Computed values

PBE run on triclinic Li2CuW2O8 (P-1, #2) finished: enthalpy of formation = -2.0 eV atom⁻¹
PBE run on monoclinic FeCo2Se4 (C2/m, #12) finished: density of states within about 0.2 eV of the Fermi energy = 0.568 states/eV per atom, spin polarisation near the Fermi level = -2.43 %, max. atomic spin moment ms = 2.142 μ_B
rSCAN run on trigonal AlB2P2Sb (P3m1, #156), (11-20) slab, film thickness 5.4 Å finished: E_vac − EF = 5.0 eV
PBE run on FeB-type TiSi (Pnma), neutral Si vacancy, 32-atom cell finished: density of states within about 0.4 eV of the Fermi energy = 0.549 states/eV per atom
PET-MAD-S 1.6 (machine-learned potential) run on SrTe2 (Pa-3), (001) surface, 11.9 Å film finished: surface energy = 0.3 J/m^2
PBEsol run on InGa2Sb3 (P3m1), (11-20) surface, 6.6 Å film finished: conduction band minimum below the vacuum level = 4.6 eV
PET-OMat-S (machine-learned potential) run on hcp Pd, (0001) slab, film thickness 6.8 Å finished: surface energy = 1.2 J/m^2; vs measured: Pd (fcc, Fm-3m): mean surface energy 2.1 J/m²
SevenNet-0 (machine-learned potential) run on trigonal RhCo2 (P-3m1, #164) finished: compression modulus = 254 GPa
HSE06@PBE run on tetragonal Cd3SiO5 (P4/nmm, #129) finished: computed width of the largest electronic gap close to EF = 2.326 eV, computed ε(lowest unoccupied) − ε(highest occupied) = 2.326 eV
PBEsol run on tetragonal ordered PbS0.2Se0.8 (I4/mmm, #139), (110) slab, film thickness 12.1 Å finished: conduction band minimum below the vacuum level = 3.6 eV
r²SCAN+D3(BJ) run on rhombohedral CdCl2 (R-3m, #166), 2D sheet, 5L finished: nearest-neighbor distance averaged over all atoms = 2.640 Å, thickness d from the bottommost to the topmost atom = 26.33 Å, mean interlayer distance = 5.863 Å
PBE run on wurtzite GaN (P63mc), C substituting for N, 1 in 18 (remark: doubtful: the moment doesn't fit the electron count, so bands are partly filled on this k-mesh) finished: computed width of the largest electronic gap close to EF = 1.521 eV, computed ε(lowest unoccupied) − ε(highest occupied) = 0.000 eV; vs measured: undoped GaN (P63mc): band gap 3.44 eV (direct)
PW91 run on alpha-Pt2Si finished: density of states within about 0.4 eV of the Fermi energy = 0.268 states/eV per atom
PBE run on monoclinic GeTi2O6 (C2, #5), (001) slab, film thickness 5.9 Å (remark: doubtful: it includes the strain energy of another functional's geometry) finished: surface energy = 1.4 J/m^2
AM05 run on AuCu3-type YIn3, neutral yttrium monovacancy, 32-site supercell (remark: doubtful) finished: density of states within about 0.4 eV of the Fermi energy = 0.448 states/eV per atom
PBE run on cubic Cu3PtAl12 (Im-3m, #229) finished: enthalpy of formation = -0.2 eV atom⁻¹
HSE06@PBE run on monoclinic LaY5Ta2O14 (C2/m, #12) finished: computed energy gap = 5.5 eV
rVV10 run on rhombohedral Tl2O (R-3m, #166), 2D sheet, 1 ML finished: hole effective mass (harmonic mean over directions) = 0.237 m_e
vdW-DF2 run on trigonal ordered Hf0.6Zr0.4S2 (P-3m1, #164), neutral hafnium monovacancy (site 2 of 2), 45-site supercell finished: computed width of the largest electronic gap close to EF = 0.626 eV, computed ε(lowest unoccupied) − ε(highest occupied) = 0.626 eV
PBEsol run on rock-salt YAs (Fm-3m, #225), (001) slab, film thickness 23.0 Å finished: surface energy = 0.8 J/m^2
PBE run on Sc2Ta2GaAs (F222) finished: minimum optical phonon frequency ω_min at the Γ point (imaginary modes negative) = 86.57 cm⁻¹
PBEsol run on rhombohedral InGaMgO4 (R3m, #160), neutral magnesium monovacancy, 28-site supercell finished: net μ_spin per cell = 2 μ_B, max. atomic spin moment ms = 0.366 μ_B
PBEsol run on rock-salt HfC (Fm-3m) finished: average volume per atom = 12 A^3/atom
SevenNet-l3i5 (machine-learned potential) run on tetragonal Ba2CaPbO (P4/mmm, #123) finished: enthalpy of formation = -1.4 eV atom⁻¹